{"formula": "Al7BN8", "sg": "Cm", "case": "interstitial C, an ordered alloy", "xc": "HSE06", "shortest C–N bond length, q = +4 [Å]": 1.36, "shortest C–N bond length, q = +2 [Å]": 1.17, "shortest C–N bond length, q = 0 [Å]": 1.35, "shortest C–N bond length, q = -1 [Å]": 1.44, "shortest C–B bond length, q = -2 [Å]": 1.45}
{"formula": "h-BN", "sg": "P63/mmc", "case": "interstitial C", "xc": "r2SCAN+rVV10", "shortest C–N bond length, q = +2 [Å]": 1.34, "shortest C–N bond length, q = +1 [Å]": 1.41, "shortest C–B bond length, q = -1 [Å]": 1.51, "shortest C–B bond length, q = -2 [Å]": 1.49}
{"formula": "InAl₇N₈", "sg": "Cm", "case": "carbon dopant on an indium site, ordered phase of the alloy", "xc": "HSE06", "shortest C–N bond length, q = +1 [Å]": 1.56, "displacement of C from the lattice site in charge state +1 [Å]": 0.03, "shortest C–N bond length, q = 0 [Å]": 1.47, "displacement of C from the lattice site in charge state 0 [Å]": 0.66, "shortest C–N bond length, q = -1 [Å]": 1.57, "displacement of C from the lattice site in charge state -1 [Å]": 0.95}